Calculated properties

Compound; Case; Method; Remark; Result
Ce-doped o-ZrO2 (Pca2₁) at 12.5% of the cation sites, with the dopants layered in successive adjacent cation planes perpendicular to b; stress-free, Zr28Ce4O64 cell, single domain, axis 1 the long one and 3 along the polarization as counted from fluorite; DFT-LDA; not checked against measurements; "piezoelectric charge constant d33 -4.4 pm/V; piezoelectric charge constant d31 1.4 pm/V; piezoelectric charge constant d32 -2.2 pm/V; piezoelectric charge constant d15 -0.6 pm/V; piezoelectric charge constant d24 10.4 pm/V; d33,f with in-plane substrate clamping, along c -4.74 pm/V"
polar o-ZrO2 co-doped with cation-site Ta (3.12%) and anion-site N (1.56%); stress-free, one quasi-random Zr31TaO63N cell, single domain, axis 1 the long one and 3 along the polarization as counted from fluorite; r²SCAN; not checked against measurements; "piezoelectric charge constant d33 -1.7 pm/V; piezoelectric charge constant d31 -4.4 pm/V; piezoelectric charge constant d32 -3.0 pm/V; piezoelectric charge constant d15 -4.1 pm/V; piezoelectric charge constant d24 8.8 pm/V; d33,f with in-plane substrate clamping, along c -3.83 pm/V"
Y-doped wurtzite GaN with Y on 8.33% of cation sites; stress-free, one quasi-random Ga44Y4N48 cell, single domain; r²SCAN; the same calculation in r2SCAN+rVV10 missed its lab check; "piezoelectric charge constant d33 4.6 pm/V; piezoelectric charge constant d31 -2.1 pm/V; piezoelectric charge constant d15 -3.4 pm/V; d33,f with in-plane substrate clamping, along c 3.22 pm/V"
wz-AlN alloyed with As at an anion fraction of 8.33%; stress-free, Al48N44As4 cell, single domain; r2SCAN+rVV10; this method missed its lab check; "piezoelectric charge constant d33 4.7 pm/V; piezoelectric charge constant d31 -1.8 pm/V; piezoelectric charge constant d15 -2.6 pm/V; d33,f with in-plane substrate clamping, along c 3.79 pm/V"
strontium-doped Hf0.5Zr0.5O2 in the polar Pca2_1 phase, Sr on 6.25% of cation sites with compensating V_O on 3.12% of O sites; stress-free, one quasi-random Hf15Zr15Sr2O62 cell, single domain, axis 1 the long one and 3 along the polarization as counted from fluorite; GGA-PBEsol; not checked against measurements; "piezoelectric charge constant d33 -2.4 pm/V; piezoelectric charge constant d31 -1.0 pm/V; piezoelectric charge constant d32 -3.9 pm/V; piezoelectric charge constant d15 -3.8 pm/V; piezoelectric charge constant d24 7.0 pm/V; d33,f with in-plane substrate clamping, along c -4.04 pm/V"
polar orthorhombic (Pca21) ZrO2 with Si on 3.12% of the cation sites and uncompensated vacancies on 3.12% of the O sites; stress-free, one quasi-random Zr31SiO62 cell, single domain, axis 1 the long one and 3 along the polarization as counted from fluorite; GGA-PBEsol; not checked against measurements; "piezoelectric charge constant d33 -4.7 pm/V; piezoelectric charge constant d31 -1.3 pm/V; piezoelectric charge constant d32 -1.9 pm/V; piezoelectric charge constant d15 -2.6 pm/V; piezoelectric charge constant d24 10.7 pm/V; d33,f with in-plane substrate clamping, along c -5.81 pm/V"
wurtzite AlN co-doped with 12.5% Mg and 12.5% Zr on the cation sublattice, with the dopants filling adjacent basal planes one after another; stress-free, Al36Mg6Zr6N48 cell, single domain; r²SCAN; the same calculation in r2SCAN+rVV10 missed its lab check; "piezoelectric charge constant d33 5.7 pm/V; piezoelectric charge constant d31 -2.4 pm/V; piezoelectric charge constant d15 -6.2 pm/V; d33,f with in-plane substrate clamping, along c 4.02 pm/V"
Li-P co-doped wurtzite AlN with 4.17% Li and 4.17% P on the cation sites; stress-free, one quasi-random Al44Li2P2N48 cell, single domain; HSE; the same calculation in r2SCAN+rVV10 missed its lab check; "piezoelectric charge constant d33 5.6 pm/V; piezoelectric charge constant d31 -2.3 pm/V; piezoelectric charge constant d15 -2.6 pm/V; d33,f with in-plane substrate clamping, along c 4.27 pm/V"
wurtzite AlN in which Be replaces 8.33% of the cations and O replaces 8.33% of the anions; stress-free, one quasi-random Al44Be4N44O4 cell, single domain; GGA-PBEsol; the same calculation in r2SCAN+rVV10 missed its lab check; "piezoelectric charge constant d33 6.2 pm/V; piezoelectric charge constant d31 -2.1 pm/V; piezoelectric charge constant d15 -2.3 pm/V; d33,f with in-plane substrate clamping, along c 5.02 pm/V"
wurtzite GaN:Mg (12.5% of cation sites) with compensating N vacancies (4.17% of N sites); stress-free, one quasi-random Ga42Mg6N46 cell, single domain; r2SCAN+rVV10; this method missed its lab check; "piezoelectric charge constant d33 4.5 pm/V; piezoelectric charge constant d31 -2.2 pm/V; piezoelectric charge constant d15 -4.3 pm/V; d33,f with in-plane substrate clamping, along c 3.25 pm/V"
polar Pca2₁ phase of HfO2 with 6.25 cat.% C; stress-free, one quasi-random Hf30C2O64 cell, single domain, axis 1 the long one and 3 along the polarization as counted from fluorite; r2SCAN+rVV10; not checked against measurements; "piezoelectric charge constant d33 -0.5 pm/V; piezoelectric charge constant d31 -2.7 pm/V; piezoelectric charge constant d32 -1.8 pm/V; piezoelectric charge constant d15 -2.5 pm/V; piezoelectric charge constant d24 6.0 pm/V; d33,f with in-plane substrate clamping, along c -1.87 pm/V"
Er-doped wurtzite AlN with Er on 4.17% of cation sites; stress-free, one quasi-random Al46Er2N48 cell, single domain; DFT-LDA; the same calculation in r2SCAN+rVV10 missed its lab check; "piezoelectric charge constant d33 7.0 pm/V; piezoelectric charge constant d31 -2.9 pm/V; piezoelectric charge constant d15 -3.5 pm/V; d33,f with in-plane substrate clamping, along c 5.00 pm/V"
polar orthorhombic (Pca21) HfO2 with Al on 6.25% of the cation sites and V on 6.25% of the cation sites; stress-free, one quasi-random Hf28Al2V2O64 cell, single domain, axis 1 the long one and 3 along the polarization as counted from fluorite; HSE; "not checked against measurements; the polar phase is strongly distorted; uncertain, as one strain is very soft"; "piezoelectric charge constant d33 -12.0 pm/V; piezoelectric charge constant d31 -38.0 pm/V; piezoelectric charge constant d32 5.3 pm/V; piezoelectric charge constant d15 -50.8 pm/V; piezoelectric charge constant d24 8.6 pm/V"
wurtzite GaN with Mg on 8.33% of the cation sites and Hf on 8.33% of the cation sites; stress-free, one quasi-random Ga40Mg4Hf4N48 cell, single domain; DFT-LDA; the same calculation in r2SCAN+rVV10 missed its lab check; "piezoelectric charge constant d33 5.7 pm/V; piezoelectric charge constant d31 -2.5 pm/V; piezoelectric charge constant d15 -3.7 pm/V; d33,f with in-plane substrate clamping, along c 3.99 pm/V"
Ca-Si co-doped wurtzite GaN with 4.17% Ca and 4.17% Si on the cation sites; stress-free, one quasi-random Ga44Ca2Si2N48 cell, single domain; GGA-PBEsol; the same calculation in r2SCAN+rVV10 missed its lab check; "piezoelectric charge constant d33 3.1 pm/V; piezoelectric charge constant d31 -1.6 pm/V; piezoelectric charge constant d15 -3.6 pm/V; d33,f with in-plane substrate clamping, along c 2.19 pm/V"
wurtzite Al0.75Sc0.25N with In on 2.08% of the cation sites; stress-free, one quasi-random Al35Sc12InN48 cell, single domain; r2SCAN+rVV10; this method missed its lab check; "piezoelectric charge constant d33 13.9 pm/V; piezoelectric charge constant d31 -5.3 pm/V; piezoelectric charge constant d15 -2.8 pm/V; d33,f with in-plane substrate clamping, along c 8.57 pm/V"
wurtzite AlN in which Be replaces 4.17% of the cations and O replaces 4.17% of the anions; stress-free, one quasi-random Al46Be2N46O2 cell, single domain; HSE; the same calculation in r2SCAN+rVV10 missed its lab check; "piezoelectric charge constant d33 5.3 pm/V; piezoelectric charge constant d31 -2.1 pm/V; piezoelectric charge constant d15 -2.4 pm/V; d33,f with in-plane substrate clamping, along c 4.14 pm/V"
FE-phase ZrO2 (Pca21) with [Sr] = 6.25% of cation sites, compensating [V_O] = 3.12% of O sites and the dopants filling consecutive cation c-planes one by one; stress-free, Zr30Sr2O62 cell, single domain, axis 1 the long one and 3 along the polarization as counted from fluorite; r²SCAN; "not checked against measurements; functionals disagree widely"; "piezoelectric charge constant d33 -0.4 pm/V; d33,f with in-plane substrate clamping, along c -2.67 pm/V"
wurtzite Al0.75Sc0.25N with Zn on 4.17% of the cation sites and Zr on 4.17% of the cation sites; stress-free, one quasi-random Al32Sc12Zr2Zn2N48 cell, single domain; r2SCAN+rVV10; this method missed its lab check; "piezoelectric charge constant d33 17.9 pm/V; piezoelectric charge constant d31 -6.6 pm/V; piezoelectric charge constant d15 -3.0 pm/V; d33,f with in-plane substrate clamping, along c 10.29 pm/V"
Yb-doped wurtzite AlN with Yb on 4.17% of cation sites; stress-free, one quasi-random Al46Yb2N48 cell, single domain; r²SCAN; the same calculation in r2SCAN+rVV10 missed its lab check; "piezoelectric charge constant d33 5.8 pm/V; piezoelectric charge constant d31 -2.4 pm/V; piezoelectric charge constant d15 -2.7 pm/V; d33,f with in-plane substrate clamping, along c 4.32 pm/V"
Y-doped wurtzite Zn0.67Mg0.33O with Y on 4.17% of cation sites and charge-compensating vacancies on 2.08% of cation sites; stress-free, one quasi-random Zn29Mg16Y2O48 cell, single domain; DFT-LDA; the same calculation in r2SCAN+rVV10 missed its lab check; "piezoelectric charge constant d33 20.3 pm/V; piezoelectric charge constant d31 -8.5 pm/V; piezoelectric charge constant d15 -10.0 pm/V; d33,f with in-plane substrate clamping, along c 9.83 pm/V"
Al-doped wurtzite Ga0.75Sc0.25N with Al on 8.33% of cation sites; stress-free, one quasi-random Ga32Sc12Al4N48 cell, single domain; GGA-PBEsol; the same calculation in r2SCAN+rVV10 missed its lab check; "piezoelectric charge constant d33 9.9 pm/V; piezoelectric charge constant d31 -4.0 pm/V; piezoelectric charge constant d15 -3.4 pm/V; d33,f with in-plane substrate clamping, along c 6.23 pm/V"
wurtzite ZnO with Li on 8.33% of the cation sites and In on 8.33% of the cation sites; stress-free, one quasi-random Zn40Li4In4O48 cell, single domain; r2SCAN+rVV10; this method missed its lab check; "piezoelectric charge constant d33 18.2 pm/V; piezoelectric charge constant d31 -8.3 pm/V; piezoelectric charge constant d15 -15.3 pm/V; d33,f with in-plane substrate clamping, along c 8.30 pm/V"
polar orthorhombic (Pca21) HfO2 with Cd on 6.25% of the cation sites and compensating vacancies on 3.12% of the O sites; stress-free, one quasi-random Hf30Cd2O62 cell, single domain, axis 1 the long one and 3 along the polarization as counted from fluorite; DFT-LDA; not checked against measurements; "piezoelectric charge constant d33 -2.1 pm/V; piezoelectric charge constant d31 -0.6 pm/V; piezoelectric charge constant d32 -2.4 pm/V; piezoelectric charge constant d15 -0.6 pm/V; piezoelectric charge constant d24 6.9 pm/V; d33,f with in-plane substrate clamping, along c -3.20 pm/V"